Computed values

DFT (r2SCAN) run on monoclinic InAg2LaF8 [P2/m] finished: electrons per atom (filled shells, In 5s) = 0.5, band centre from the valence band top (filled shells, In 5s) = -6.44 eV, electrons per atom (filled shells, In 5p) = 0.5, band centre from the valence band top (filled shells, In 5p) = -4.94 eV, electrons per atom (filled shells, F 2p) = 5.6, band centre from the valence band top (filled shells, F 2p) = -3.92 eV
DFT (r2SCAN) run on trigonal Ga2Cu2MgSr [P-3m1] finished: electrons per atom (filled shells, Cu 3d) = 9.7, band centre from the Fermi level (filled shells, Cu 3d) = -3.34 eV, electrons per atom (filled shells, Ga 4s) = 1.5, band centre from the Fermi level (filled shells, Ga 4s) = -6.34 eV, electrons per atom (filled shells, Ga 4p) = 3.1, band centre from the Fermi level (filled shells, Ga 4p) = -2.40 eV
DFT (r2SCAN) run on monoclinic V2NiTe4 [C2/m] finished: electrons per atom (filled shells, Te 5p) = 4.5, band centre from the Fermi level (filled shells, Te 5p) = -3.21 eV
DFT (r2SCAN) run on Ca2HfH8 [Imm2] finished: electrons per atom (filled shells, Hf 5d) = 3.1, band centre from the valence band top (filled shells, Hf 5d) = -2.00 eV, electrons per atom (filled shells, H 1s) = 1.4, band centre from the valence band top (filled shells, H 1s) = -2.56 eV
r²SCAN+rVV10 run on vendidaite (Al2(SO4)(OH)3Cl·6H2O) finished: electrons per atom (filled shells, Cl 3p) = 5.6, band centre from the valence band top (filled shells, Cl 3p) = -0.40 eV, electrons per atom (filled shells, O 2p) = 5.0, band centre from the valence band top (filled shells, O 2p) = -3.19 eV
DFT (r2SCAN) run on tetragonal Ni2LaGe3 [I4/mmm] finished: electrons per atom (filled shells, La 5d) = 2.3, band centre from the Fermi level (filled shells, La 5d) = -2.84 eV, electrons per atom (filled shells, La 4f) = 0.2, band centre from the Fermi level (filled shells, La 4f) = -1.92 eV, electrons per atom (filled shells, Ni 3d) = 8.9, band centre from the Fermi level (filled shells, Ni 3d) = -2.02 eV
DFT (r2SCAN) run on tau-Co21Ti2B6 finished: electrons per atom (filled shells, Ti 3d) = 2.9, band centre from the Fermi level (filled shells, Ti 3d) = -2.44 eV, electrons per atom (filled shells, Co 3d) = 7.8, band centre from the Fermi level (filled shells, Co 3d) = -2.56 eV, electrons per atom (filled shells, B 2p) = 2.9, band centre from the Fermi level (filled shells, B 2p) = -4.66 eV
r²SCAN+rVV10 run on tetragonal CdCuAgSiTe4 [I-4] finished: electrons per atom (filled shells, Si 3p) = 2.5, electrons per atom (filled shells, Te 5s) = 1.8, band centre from the valence band top (filled shells, Te 5s) = -11.59 eV, electrons per atom (filled shells, Te 5p) = 4.6, band centre from the valence band top (filled shells, Te 5p) = -3.05 eV
DFT (r2SCAN) run on orthorhombic In2NiSc [Cmcm] finished: electrons per atom (filled shells, Sc 3d) = 1.8, band centre from the Fermi level (filled shells, Sc 3d) = -1.72 eV, electrons per atom (filled shells, Ni 3d) = 8.9, band centre from the Fermi level (filled shells, Ni 3d) = -1.81 eV, electrons per atom (filled shells, In 5s) = 1.1, band centre from the Fermi level (filled shells, In 5s) = -6.16 eV
DFT (r2SCAN) run on monoclinic LaCsP4O12 [P21] finished: electrons per atom (filled shells, P 3p) = 1.1, band centre from the valence band top (filled shells, P 3p) = -5.41 eV, electrons per atom (filled shells, O 2p) = 5.0, band centre from the valence band top (filled shells, O 2p) = -2.60 eV
DFT (r2SCAN) run on hexagonal In3CuIr2Mg3 [P-62m] finished: electrons per atom (filled shells, Ir 5d) = 8.4, band centre from the Fermi level (filled shells, Ir 5d) = -2.20 eV, electrons per atom (filled shells, Cu 3d) = 9.7, band centre from the Fermi level (filled shells, Cu 3d) = -3.52 eV, electrons per atom (filled shells, In 5s) = 1.3, band centre from the Fermi level (filled shells, In 5s) = -6.00 eV
DFT (r2SCAN) run on Ti4Rh2Pd3 [C2/m] finished: electrons per atom (filled shells, Ti 3d) = 2.8, band centre from the Fermi level (filled shells, Ti 3d) = -2.21 eV, electrons per atom (filled shells, Rh 4d) = 8.3, band centre from the Fermi level (filled shells, Rh 4d) = -3.06 eV, electrons per atom (filled shells, Pd 4d) = 9.2, band centre from the Fermi level (filled shells, Pd 4d) = -3.79 eV
r²SCAN+rVV10 run on trigonal SnHg3Te2F6 [P-3m1] finished: electrons per atom (filled shells, Hg 5d) = 9.9, band centre from the valence band top (filled shells, Hg 5d) = -5.37 eV, electrons per atom (filled shells, Sn 5s) = 0.5, band centre from the valence band top (filled shells, Sn 5s) = -6.34 eV, electrons per atom (filled shells, Sn 5p) = 0.7, band centre from the valence band top (filled shells, Sn 5p) = -3.79 eV
DFT (r2SCAN) run on La3Al4Ge6 [P-3m1] finished: electrons per atom (filled shells, La 5d) = 2.1, band centre from the Fermi level (filled shells, La 5d) = -2.75 eV, electrons per atom (filled shells, La 4f) = 0.2, band centre from the Fermi level (filled shells, La 4f) = -1.83 eV, electrons per atom (filled shells, Al 3p) = 1.8, band centre from the Fermi level (filled shells, Al 3p) = -4.78 eV
DFT (r2SCAN) run on LaPdPt2Ga2 [P-3m1] finished: electrons per atom (filled shells, La 5d) = 2.0, band centre from the Fermi level (filled shells, La 5d) = -2.73 eV, electrons per atom (filled shells, La 4f) = 0.2, band centre from the Fermi level (filled shells, La 4f) = -1.98 eV, electrons per atom (filled shells, Pd 4d) = 9.3, band centre from the Fermi level (filled shells, Pd 4d) = -3.16 eV
r²SCAN+U run on orthorhombic Mo3Co2Cs2O12 [P212121] finished: electrons per atom (filled shells, Cs 5p) = 6.0, band centre from the valence band top (filled shells, Cs 5p) = -7.11 eV, electrons per atom (filled shells, Co 3d) = 7.1, band centre from the valence band top (filled shells, Co 3d) = -2.28 eV, electrons per atom (filled shells, Mo 4d) = 3.4, band centre from the valence band top (filled shells, Mo 4d) = -4.45 eV
DFT (r2SCAN) run on tetragonal Co5FeSc2B2 [P4/mbm] finished: electrons per atom (filled shells, B 2p) = 2.8, band centre from the Fermi level (filled shells, B 2p) = -4.01 eV
DFT (r2SCAN) run on LaAlO3 [P21/c] finished: electrons per atom (filled shells, O 2p) = 5.0, band centre from the valence band top (filled shells, O 2p) = -1.52 eV
DFT (r2SCAN) run on Zn2AuInS4 [I-42m] finished: electrons per atom (filled shells, Zn 3d) = 10, band centre from the valence band top (filled shells, Zn 3d) = -6.80 eV, electrons per atom (filled shells, Au 5d) = 9.7, band centre from the valence band top (filled shells, Au 5d) = -2.70 eV, electrons per atom (filled shells, In 5s) = 0.9, band centre from the valence band top (filled shells, In 5s) = -7.15 eV
DFT (r2SCAN) run on trigonal AuCo8Hf3 [P3m1] finished: electrons per atom (filled shells, Hf 5d) = 3.2, band centre from the Fermi level (filled shells, Hf 5d) = -2.83 eV, electrons per atom (filled shells, Co 3d) = 7.8, band centre from the Fermi level (filled shells, Co 3d) = -2.64 eV, electrons per atom (filled shells, Au 5d) = 9.5, band centre from the Fermi level (filled shells, Au 5d) = -5.45 eV
r²SCAN+rVV10 run on orthorhombic calcium chloride [Pnnm] finished: electrons per atom (filled shells, Cl 3p) = 5.8, band centre from the valence band top (filled shells, Cl 3p) = -1.07 eV
DFT (r2SCAN) run on LaNiRhSnP [P4/nmm] finished: electrons per atom (filled shells, Rh 4d) = 8.5, band centre from the Fermi level (filled shells, Rh 4d) = -2.55 eV, electrons per atom (filled shells, Sn 5s) = 1.3, band centre from the Fermi level (filled shells, Sn 5s) = -8.12 eV, electrons per atom (filled shells, Sn 5p) = 2.6, band centre from the Fermi level (filled shells, Sn 5p) = -3.67 eV
DFT (r2SCAN) run on LaAuZnAl2 [I-4m2] finished: electrons per atom (filled shells, La 5d) = 2.3, band centre from the Fermi level (filled shells, La 5d) = -2.02 eV, electrons per atom (filled shells, La 4f) = 0.1, band centre from the Fermi level (filled shells, La 4f) = -1.66 eV, electrons per atom (filled shells, Au 5d) = 9.6, band centre from the Fermi level (filled shells, Au 5d) = -5.24 eV
DFT (r2SCAN) run on YInWO6 [P42nm] finished: electrons per atom (filled shells, W 5d) = 3.0, band centre from the valence band top (filled shells, W 5d) = -4.37 eV, electrons per atom (filled shells, O 2p) = 4.9, band centre from the valence band top (filled shells, O 2p) = -2.38 eV
r²SCAN+U run on monoclinic Fe4CaBaO7 [Cc] finished: electrons per atom (filled shells, Ba 5p) = 5.9, band centre from the valence band top (filled shells, Ba 5p) = -12.59 eV, electrons per atom (filled shells, Fe 3d) = 6.0, band centre from the valence band top (filled shells, Fe 3d) = -4.85 eV, electrons per atom (filled shells, O 2p) = 5.2, band centre from the valence band top (filled shells, O 2p) = -3.80 eV
r²SCAN+rVV10 run on Bi2SbAs [R3m] finished: electrons per atom (filled shells, Bi 6s) = 1.9, band centre from the Fermi level (filled shells, Bi 6s) = -11.10 eV, electrons per atom (filled shells, Bi 6p) = 2.9, band centre from the Fermi level (filled shells, Bi 6p) = -3.31 eV, electrons per atom (filled shells, Sb 5s) = 1.8, band centre from the Fermi level (filled shells, Sb 5s) = -9.02 eV
r²SCAN+U run on tetragonal CrGeNbO6 [P42nm] finished: electrons per atom (filled shells, Cr 3d) = 4.0, band centre from the valence band top (filled shells, Cr 3d) = -2.27 eV, electrons per atom (filled shells, Ge 4s) = 0.6, band centre from the valence band top (filled shells, Ge 4s) = -8.40 eV, electrons per atom (filled shells, Ge 4p) = 0.9, band centre from the valence band top (filled shells, Ge 4p) = -5.64 eV
DFT (r2SCAN) run on monoclinic ZnTeO4 [P2/c] finished: electrons per atom (filled shells, O 2p) = 5.1, band centre from the valence band top (filled shells, O 2p) = -2.90 eV
r²SCAN+rVV10 run on rhombohedral ordered K0.75Na0.25TlBr2 [R-3m] finished: electrons per atom (filled shells, K 3p) = 6.0, band centre from the valence band top (filled shells, K 3p) = -12.25 eV, electrons per atom (filled shells, Tl 6s) = 1.9, band centre from the valence band top (filled shells, Tl 6s) = -3.46 eV, electrons per atom (filled shells, Tl 6p) = 0.8, electrons per atom (filled shells, Br 4p) = 5.6
r²SCAN+U run on 6H-Ru2NiBa3O9 finished: electrons per atom (filled shells, Ba 5p) = 5.9, band centre from the valence band top (filled shells, Ba 5p) = -11.21 eV, electrons per atom (filled shells, Ni 3d) = 8.1, band centre from the valence band top (filled shells, Ni 3d) = -3.48 eV, electrons per atom (filled shells, Ru 4d) = 5.6, band centre from the valence band top (filled shells, Ru 4d) = -4.21 eV
DFT (r2SCAN) run on monoclinic GaPd2Sc2 [C2/c] finished: electrons per atom (filled shells, Ga 4p) = 2.7, band centre from the Fermi level (filled shells, Ga 4p) = -2.57 eV
DFT (r2SCAN) run on NaLi3ZnTeO6 [C2] finished: electrons per atom (filled shells, O 2p) = 5.2, band centre from the valence band top (filled shells, O 2p) = -2.30 eV